Computed values

AgGa₃(BO₃)₄ (space group R32, rhombohedral)
functional: r2SCAN meta-GGA
n(Ag 4d) per atom summed over filled states: 9.4
occupied Ag 4d band centre relative to EF: -2.58 eV
n(Ga 4s) per atom summed over filled states: 0.5
occupied Ga 4s band centre relative to EF: -6.86 eV
n(Ga 4p) per atom summed over filled states: 0.8
occupied Ga 4p band centre relative to EF: -4.67 eV